Formula, Space group, System, Theory, Remark, Result
AuKNaAs, Ama2, -, r2SCAN+SOC, -, formation energy per atom -0.58 eV/atom
MnTi3Nb2, R-3m, -, r2SCAN, -, mean atomic volume 16.2 A^3/atom
V4GeSiN2, P-6m2, -, r2SCAN, -, a 2.953 Å; c 11.98 Å; ρ_calc 6.103 g/cm3; ⟨d_NN⟩ 2.147 Å
Ga4MgSr, P-6m2, -, PBEsol, -, electronic DOS in a window of about ±0.2 eV centered on the Fermi energy 0.270 states/eV per atom; unscreened plasma energy averaged over polarisation directions 4.249 eV; ab-plane unscreened plasma frequency 4.690 eV; c-axis Drude plasma frequency 3.188 eV; directionally averaged resistivity–mean free path product 20.90 10⁻¹⁶ Ω m²; ρλ figure of merit for basal-plane transport 17.54 10⁻¹⁶ Ω m²
PbGe9, Cm, -, PBEsol, without LO-TO splitting, highest-frequency Γ mode without LO–TO splitting 276 1/cm
VB3, R-3m, -, HSE06, doubtful: it includes the strain energy of another functional's geometry, formation energy per atom -0.44 eV/atom
Pb3SnS2Se2, Cm, -, MACE-MPA-0 (machine-learned potential), -, mean atomic volume 28.3 A^3/atom
AlGaIn2As4, R3m, -, PBE0+SOC, -, calculated band gap 1.27 eV
Ga6AuLa, P4/mmm, pressure: 10 GPa, HSE06, -, lowest q = 0 optical phonon frequency ν_opt (minus sign if imaginary) 42.36 1/cm
Ti4PAsBiSb, P2/m, +1.5% biaxial strain in the (001) plane, r2SCAN, -, mean atomic volume 19.5 A^3/atom
AlZn4, C2/m, -, r2SCAN, -, mean atomic volume 14.9 A^3/atom
MoPt2-type VPt2, Immm, -, PET-OMAD-S (machine-learned potential), without LO-TO splitting, highest-frequency Γ mode without LO–TO splitting 238 1/cm
VTaN2, Pmm2, -, r2SCAN+SOC, -, formation energy per atom -1.29 eV/atom
Cr2NbTa3, P4/mmm, -, HISS, -, calculated band gap 0.00 eV
CuKS, P63/mmc, -, r2SCAN, -, effective mass of electrons 0.20 m_0
Ba4LiAg3P4, Imm2, -, HSE06, doubtful: two programs disagree under PBEsol, calculated band gap 1.01 eV
Bi4As2Se3S, Cm, -, GW (G₀W₀@HSE06), "doubtful: the step to a band edge, which was taken from another method's bands, may not hold here", calculated band gap 0.67 eV
Ga2Li2Se3Te, C2, "(010) biaxial strain, ε = -2%", PBEsol, -, lowest q = 0 optical phonon frequency ν_opt (minus sign if imaginary) 58.50 1/cm; mean high-frequency relative permittivity 6.504; static refractive index n(0) averaged over directions 2.550
BaMgC4, Cmmm, -, PBEsol, -, mean atomic volume 19.1 A^3/atom
Ga5P2As2Sb, R3m, pressure: 6 GPa, PBEsol, without LO-TO splitting, highest-frequency Γ mode without LO–TO splitting 390 1/cm
AlGaSc2N4, P4/mmm, pressure: 4.5 GPa, WC, -, mean atomic volume 10.1 A^3/atom
MoSnS4, Cm, -, HSE06, -, electronic DOS in a window of about ±0.2 eV centered on the Fermi energy 0.245 states/eV per atom
W2Mo3, Fmmm, -, r2SCAN, -, electronic DOS in a window of about ±0.4 eV centered on the Fermi energy 0.517 states/eV per atom
Al3InN3As, R3m, "(0001) biaxial strain, ε = +1.5%", r2SCAN, -, mean atomic volume 14.6 A^3/atom